First-principles data

compound	space group	functional	result
orthorhombic CaFe2Al3	Cmcm, #63	r²SCAN	Ca 3d partial density of states at the Fermi level per eV per Ca atom 0.27; Fe 3d partial density of states at the Fermi level per eV per Fe atom 0.71; Al 3p partial density of states at the Fermi level per eV per Al atom 0.21
tetragonal BaAl2Sn2	P4/nmm, #129	r²SCAN	Ba 5d partial density of states at the Fermi level per eV per Ba atom 0.32; Al 3p partial density of states at the Fermi level per eV per Al atom 0.30; Sn 5s partial density of states at the Fermi level per eV per Sn atom 0.046; Sn 5p partial density of states at the Fermi level per eV per Sn atom 0.20
monoclinic Sr2Rh2As	C2/c, #15	r²SCAN	Sr 4d partial density of states at the Fermi level per eV per Sr atom 0.096; Rh 4d partial density of states at the Fermi level per eV per Rh atom 0.11; As 4s partial density of states at the Fermi level per eV per As atom 0.014; As 4p partial density of states at the Fermi level per eV per As atom 0.13
Mg4IrIn	C2/c	r²SCAN	Ir 5d partial density of states at the Fermi level per eV per Ir atom 0.46; In 5s partial density of states at the Fermi level per eV per In atom 0.048; In 5p partial density of states at the Fermi level per eV per In atom 0.60